* slab model of the antipolar orthorhombic Pbca HfO2 (100) surface (free-standing, 6 cation layers), orientation given for a 10.0 × 5.2 × 5.0 Å bulk cell, each surface carrying 2 adsorbed NH3 per 26 Å²: r2SCAN+rVV10 (remark: not checked against measurements) tensile surface stress along the 5.04 Å in-plane lattice vector (compression negative) -1.85 N/m, τ_⊥ (surface stress normal to the 5.04 Å cell edge, tension positive) -0.83 N/m